interstitial hydrogen in amorphous indium silicon oxide (In:Si = 14:1), number of atoms: 152, sample index: 1 by r2SCAN + transition-state theory (remark: a learned potential made the glass; the activation energy is too high, to judge by measurements on In-Ga-Zn oxides) → log10 of the defect diffusion coefficient in cm²/s for charge state +1 at 100 °C -18.8, log10 of the defect diffusion coefficient in cm²/s for charge state +1 at 200 °C -15.1, log10 of the defect diffusion coefficient in cm²/s for charge state +1 at 300 °C -12.7, log10 of the defect diffusion coefficient in cm²/s for charge state +1 at 400 °C -11.0
migration of copper in the plane of the coincidence interface between Al(111) and the N-terminated (111) face of TiN, commensurate 13:12 interface supercell, rotated 16.1°, TiN strained -1.7%/-1.7% by RPBE (remark: the same calculation in r2SCAN missed its lab check; an idealized interface; the clean interface may be only metastable) → activation energy for migration of the Cu–vacancy pair on Al sites along [$\bar{1}$01] 0.72 eV, activation energy for migration of the Cu–vacancy pair on Al sites along [1$\bar{2}$1] 0.72 eV, E$_m$(Cu_i) along [$\bar{1}$01], interstitial or interstitialcy 0.76 eV, E$_m$(Cu_i) along [1$\bar{2}$1], interstitial or interstitialcy 0.76 eV
cyclo[CCH$_2$CH$_2$CHCHCH$_2$CH$_2$CH] on N-covered Ir(111), θ(N) = 3.7 nm⁻², slab area 1.61 × 10⁻¹⁴ cm² per cell by optB88-vdW//rev-vdW-DF2 (remark: the same calculation in rev-vdW-DF2 missed its lab check on clean surfaces; the clean surface's cell may differ in width) → coverage-induced change in adsorption energy from the clean surface (positive if weaker) 0.23 eV
bare buckled-dimer Si(100), p(2×2) cell, following sulfur adsorption to 10.2 × 10¹⁴ cm⁻², reaction H2S(g) → S(surface) + H2(g), periodic surface cell, 1.18 nm² in area by rev-vdW-DF2//r2SCAN+rVV10 (remark: r2SCAN+rVV10 missed its lab check on metals; a rebuilt layer, which a real surface needn't reach) → average reaction energy from zero to this coverage -1.40 eV
amorphous In-Ga-Zn oxide (In:Ga:Zn = 2:1:3), O atom (neighbours Zn at 1.91 Å (which has 4 O), Zn at 1.91 Å (4 O), In at 2.02 Å (5 O)), defect-free, quenched sample 5 by DFT-r2SCAN (remark: not checked against measurements; a learned potential made the glass) → initial-state chemical shift of the O 1s binding energy from its mean in the defect-free film -0.57 eV
amino-functionalized (001) facet of monoclinic-phase HfO$_2$, carrying 3.8 NH$_2$ bridges and 3.8 OH bridges per nm², surface O atom (bonded to 2 Hf, and to Hf of the adsorbate; accepting an H bond from O; 0.4 Å below the adsorbate-free surface's top heavy atom) beside intact adsorbed HfCl4, 0.95 nm⁻² coverage by r2SCAN ΔSCF on r2SCAN+rVV10 geometries (remark: its lab check passed, but had no case like this; the surface is metastable, as it has a lower form) → O 1s BE (vs. E$_{vac}$ of the adsorbate-free surface, one-point calibration to experiment) 535.04 eV, O 1s core-level shift with respect to the substrate line 0.33 eV, O 1s CLS in the initial-state approximation, relative to the substrate peak 0.25 eV, O 1s final-state shift vs. the substrate line 0.08 eV
SiO$_2$ on 4H-SiC(0001) and (000-1), Si atom (bonded to 3 O at 1.60 to 1.61 Å and 1 F at 1.60 Å; bonded to the added F; 2.6 Å into the amorphous SiO2 from the interface at the Si face (0001) of 4H-SiC) at an O vacancy with added F (charge 0; spin moment 1 μB; 1.0 Å into the amorphous SiO2 from the interface at the Si face (0001) of 4H-SiC) in a stack by HSE06 ΔSCF (remark: atoms' shifts narrowly missed their lab check; one small model of the interface; the mean of any spin-split line; the frozen core made Si's shifts 12% too large in test molecules) → defect-induced shift in the Si 2p binding energy of the same atom 0.77 eV
V_Ga(H)_2 defect near the interface of an Al$_2$O$_3$ overlayer on GaN(0001), 0.8 Å inside GaN from interface 1, Al$_2$O$_3$/GaN on the (0001) Ga face by DFT-HSE06 (remark: one site in one model) → total spin magnetic moment (q = +3) 2 Bohr magnetons, highest Hirshfeld atomic spin density, on N, q = +3 0.85 Bohr magnetons
amorphous gallium zinc oxide with an atomic Ga:Zn ratio of 1:5, O atom (bonded to 1 Ga and 2 Zn; 2.87 Å from the defect) at an O vacancy (charge +2; the missing O was bonded to 4 Zn; nearest metals Zn at 2.1 Å, Zn at 2.4 Å, Zn at 2.6 Å, Zn at 3.0 Å and Ga at 3.2 Å) by HSE06 on r2SCAN geometries (remark: such values missed their lab check; a learned potential made the glass; includes a lasting rearrangement of the glass) → nuclear quadrupole coupling constant C_Q of ¹⁷O 4.51 MHz
aqueous oxidation of the Si-P bond of SiH2(OH)-PH2 (a cluster model of phosphorus-doped silicon) by peracetic acid with HF, 3 further explicit H2O molecules, [etchant] 1 M, preassociated, alternative path, multistep oxidation pathway by ωB97M-V/C-PCM//B3LYP-D4 (remark: this method missed its lab check; the vibrations don't confirm a saddle) → effective activation Gibbs energy at 25 °C (maximum rise above the lowest preceding minimum, reactants included) 87.7 kJ mol⁻¹
cubic Y$_2$O$_3$, aluminum–vacancy complex (Al$_{\mathrm{Y}}$–Va$_{\mathrm{O}}$), most stable configuration of each charge state by DFT-r2SCAN (remark: not checked against measurements) → relaxation volume ΔV$_{rel}$ of the 0 charge state -8.2 Å³, (dE_f/dε_∥)_min over orientations, (001) biaxial strain, tension positive, q = 0 38 meV/%, largest (most positive or least negative) strain derivative of the formation energy among defect orientations, (001) biaxial tension, q = 0 95 meV/%, dE_f/dε for uniaxial stress ∥ [110] (ε > 0 in tension, q = 0, min. over orientations) 10 meV/%, rate of change of the formation energy with uniaxial-stress tensile strain along [110], q = 0, highest value over orientations 57 meV/%
hydroxylated ($\bar{1}$11) surface of monoclinic ZrO$_2$ with 4.5 bridging OH groups per nm², band of the O-H stretch of hydrogen-bonded OH bonded to two Zr (one mode per cell) at the reacting site after the step O-H* + HfCl4 → O-HfCl3* + HCl, computational cell 1.3 nm² in area by r2SCAN+rVV10 (remark: such values missed their lab check in r2SCAN+rVV10; the product may have lower forms) → harmonic frequency 3669 cm⁻¹, harmonic frequency with H replaced by D 2671 cm⁻¹
gas-phase ligand exchange Cu(P(CH3)3)(acac) + Al(CH3)3 → Cu(P(CH3)3)(CH3) + Al(acac)(CH3)2, acac: acetylacetonate by PW6B95-D3(BJ)//ωB97X-D3(BJ) (remark: not checked against measurements; a far lower saddle may exist) → ΔH‡(298 K) relative to separated reactants on the singlet surface -43.1 kJ mol⁻¹
aqueous reaction TaO(OH)$_2$-NHTaO(OH)$_2$ + F⁻ (Ta–N cleavage, cluster model of an oxidized Ta nitride surface), 3 additional explicit H₂O, etchant at 1 mol L⁻¹, path starting with binding of the new group at the metal center by LC-ωPBE-D3(BJ)/SMD//B3LYP-D4 (remark: this method missed its lab check; the metal has fewer neighbors than in many solids, so may react far more easily than its film; the metal may hold too few waters; ωB97M-V's barriers on metals are below measured ones; forms with a further bridge, which can be much lower, were left out) → effective activation Gibbs energy at 25 °C (maximum rise above the lowest preceding minimum, reactants included) 44.0 kJ mol⁻¹, log10(k$_{Eyring}$/s⁻¹) per bond at 25 °C with 1 mol/L etchant 5.1
clean (111) surface of rhodium, band of the skeletal bend at C bonded to Ni, O and Rh (mixed with the antisymmetric Ni-C stretch of C bonded to Ni, O and Rh; the lower in wavenumber of 2 such; one mode per cell) at the reacting site after the step Ni(CO)4 → Ni(CO)3* + CO*, computational cell 1.0 nm² in area by DFT-PBEsol (remark: such values missed their lab check in r2SCAN+rVV10; the product may have lower forms) → harmonic frequency 314 cm⁻¹
fluorinated m-ZrO$_2$($\bar{1}$11) with 18.0 F/nm², reaction Zr(acnac)2* + 2 F* → Zr vacancy + ZrF2(acnac)2(g) (acnac = 4-iminopent-2-en-2-olate) at a top Zr atom (originally bonded to 6 F; already out on the surface, 6.4 Å from its lattice site), 1.33 nm² cell of a rebuilt version of the surface by rev-vdW-DF2//r2SCAN+rVV10 (remark: not checked against measurements; includes a rearrangement of the surface; the surface has many rebuilt forms, and lower ones may exist; the surface is metastable, as it has a lower form) → desorption energy of the etching product 3.32 eV
Al$_2$MgO$_4$ spinel (Fd$\bar{3}$m), gold incorporated on the magnesium sublattice by DD-RSH-CAM (remark: spin-orbit coupling matters here, and is left out; less sure for a partly filled d or f shell; the carriers may be the host's own; a charge may not be stable; the host's gap may be too wide; this method missed its lab check) → (3+/2+) thermodynamic transition level above the valence band edge 0.52 eV, (3+/2+) thermodynamic transition level below the conduction band edge 8.72 eV
Ta2AlC (P63/mmc), Y on Al's site by RPBE on r2SCAN geometries (remark: not checked against measurements) → Y impurity formation energy, referenced to bulk Y and bulk Al 1.87 eV
overall reaction Co(CO)$_4$(g) + 6 SiH$_2$I$_2$(g) = CoSi$_2$(s) + 4 SiHI$_3$(g) + 4 CO(g) + 4 H$_2$(g) by optB88-vdW//rev-vdW-DF2 (remark: this method missed its lab check, putting depositions too far uphill) → reaction energy (electronic) 0.77 eV, Δ$_r$G at 200 °C, p$_i$ = 1 bar for every gas -2.09 eV, Δ$_r$G at 300 °C, p$_i$ = 1 bar for every gas -2.62 eV, Δ$_r$G at 400 °C, p$_i$ = 1 bar for every gas -3.15 eV
gas-phase dissociation Hf(NMe2)3(OSiH3)⁺ → Hf(NMe2)2(OSiH3) + NMe2⁺ (rearranged) by ωB97M-V//ωB97X-D3(BJ) (remark: not checked against measurements) → ΔE$_{diss}$(0 K) 2.70 eV
polar o-phase (Pca21) ZrO$_2$ (100) film with 6 layers of metal ions and vacuum on both sides, Zn-doped in the outermost cation plane, 1 Zr replaced and 1 O removed per 1×2 cell of 51 Å², no adsorbates, polar axis c by one-shot HSE06 on r2SCAN+rVV10 orbitals and geometries (remark: the same calculation in r2SCAN+rVV10 missed its lab check; the doped film is only metastable with the dopants in the middle; includes a rearrangement of a face with the dopants in the middle) → Zn segregation energy relative to the central layer of the film, negative for favorable segregation -1.606 eV per Zn
Zn interstitial in a-Ta$_{40}$W$_{35}$Si$_{25}$, optimized from starting points in the largest free-volume pockets, avg. over sites by DFT-r2SCAN (remark: not checked against measurements; a learned potential made the glass; the glass settled further at some sites) → solution energy with respect to elemental bulk Zn 0.78 eV
zinc-blende ZnS (F-43m), Ag on Zn's site, charge -1, atom: S with 3 Zn at 2.28 Å and 1 Ag at 2.49 Å, 2.5 Å from the defect by DFT-r2SCAN → S Bader charge q (ground state) -0.91 e, change in S Bader charge relative to the perfect crystal 0.03 e
Al(CH$_3$)$_2$Cl/CoAl(110) adsorption system (Al/Co-terminated, 6.6 CH$_3$/nm² preadsorbed), slab area 0.91 × 10⁻¹⁴ cm² per cell by optB88-vdW//rev-vdW-DF2 (remark: the same calculation in rev-vdW-DF2 missed its lab check on clean surfaces; the layer rearranges into a higher form than its reference, and a lower one may exist; an adsorbed state may be short-lived; it may split as it lands) → coverage-induced change in adsorption energy from the clean surface (positive if weaker) 1.02 eV